First-principles data

crystal  symmetry  theory  result
Pd<sub>5</sub>CuZn<sub>6</sub>  Cmmm  DFT (r2SCAN)  bulk modulus 155 GPa
YRhSn<sub>2</sub>  Cmcm  DFT (r2SCAN)  mean interband ε2 from 800 to 2500 nm 25
ZrTiCS  P-6m2  DFT (r2SCAN)  interband ε2 (0.5 eV) 52; interband ε2 (0.75 eV) 47; interband ε2 (1 eV) 36; interband ε2 (1.25 eV) 27; interband ε2 (1.5 eV) 17; interband ε2 (2 eV) 12
Mg<sub>2</sub>Ir<sub>5</sub>B<sub>2</sub>As  P4/mbm  DFT (r2SCAN)  electrons per atom (filled shells, As 4p) 3.5; band centre from the Fermi level (filled shells, As 4p) -5.88 eV